First-principles data

Task: estimate the ωB97M-V//r²SCAN+rVV10 result for the reaction Zn* + 2 F* + 2 CH3OH(g) → Zn vacancy + Zn(OCH3)2(g) + 2 HF(g) at a top Zn atom (originally bonded to 4 F and 1 O) on F-terminated wurtzite ZnO(10-10) with 11.9 F/nm² (1.34 nm² surface cell) (remark: r2SCAN+rVV10 missed its lab check on which materials etch; the surface is metastable, as it has a lower form).
Answer: overall reaction energy, normalised to the number of atoms removed 3.50 eV

Q: What does r²SCAN+rVV10 give for SiPh(OMe)3 adsorbed on bare Mo(110) (0.65 intact molecules per nm²) (remark: this method missed its lab check)?
A: The adsorption energy, defined as E(adsorbate/surface) − E(surface) − E(free adsorbate) is -4.68 eV.